HSE12s gives tellurium at the selenium position (TeSe) (3-fold site) in TiSe5 (Cmcm, No. 63) (with 5% tellurium) (remark: doubtful: the k-points may have missed a band edge, or a crossing of bands) a computed energy separation between the highest filled and lowest empty states of 0.046 eV. vdW-DF-cx predicts that a neutral copper antisite on the aluminum site (CuAl) in Heusler ScCu2Al (cell size N_atoms = 32) has a N(E) within ~0.4 eV of EF of 0.449 states/eV per atom. DFT (LDA) predicts that AgIn3Sn2S8 (R3m, No. 160) has a N(E) within ~0.4 eV of EF of 0.109 states/eV per atom. DFT (r2SCAN) gives a (101)-oriented Ti2Ta2NbRu5 surface (P4/mmm, No. 123) (12.0 Å slab) a mean distance to the closest neighbouring atom of 2.572 angstrom, a vertical distance between the film's topmost and bottommost nuclei of 11.30 angstrom and a min. internuclear distance of 2.425 angstrom.